Computed values

compound	symmetry	case	theory	remark	result	measured
Ag2In2SiS6	Cc	neutral S vacancy (site 5 of 6), 44-atom cell	DFT-HSE06	-	calculated largest eigenvalue gap in the neighborhood of the Fermi level 2.437 eV; calculated energy of the lowest unoccupied state relative to the highest occupied state 2.437 eV	undoped Ag2In2SiS6 (Cc): optical gap = 2.06 eV (single crystal, 200 K)
Ba3Al2GeSi	-	(100) film, about 11 Å thick (on the ordered crystal's own axes), with Zn for the outermost Al	DFT-PBEsol	-	density of states within about 0.2 eV of the Fermi energy 0.725 states/eV per atom	-
CdLiCsSe2	I-4m2, no. 119	-	PET-OMAD-S (machine-learned potential)	-	C44 12.69 GPa; Hill-averaged Poisson ratio 0.243; v_L (polycrystal) 2.955 km s⁻¹; v_t (polycrystal) 1.722 km s⁻¹; Debye temperature from elastic constants 188.7 K	-
HfGa2MgO6	R3, no. 146	-	HSE06+BSE	-	BSE refractive index at 589 nm 2.063	-
RhNbCa	P4/nmm, no. 129	-	DFT-PBEsol	-	density of states within about 0.4 eV of the Fermi energy 0.741 states/eV per atom	-
PtLa8As3Te4	R-3m, no. 166	V_Te⁰ (site 2 of 2), 32-atom cell	DFT-PBEsol	-	density of states within about 0.4 eV of the Fermi energy 0.696 states/eV per atom	-
Ni2W3N	P4132, no. 213	N_Ni⁰, 24-atom cell	DFT-r2SCAN	-	maximum host-atom displacement 0.138 Å	-
SnHgAg2Se2Te2	C2, no. 5	Au_Ag, 1 in 8	r2SCAN+SOC	doubtful: it includes the strain energy of another functional's geometry	energy of substitution 0.43 eV	-